{"formula": "LuNaCl4", "sg": "No. 60", "xc": "r2SCAN+rVV10", "distance to the convex hull [meV/atom]": 0.0, "cohesive energy Ec [eV per atom]": 4.30, "density [g/cm^3]": 3.61}
{"formula": "Cu3POSe3", "sg": "No. 8", "xc": "r²SCAN", "distance to the convex hull [meV/atom]": 122, "cohesive energy Ec [eV per atom]": 3.60, "density [g/cm^3]": 5.22}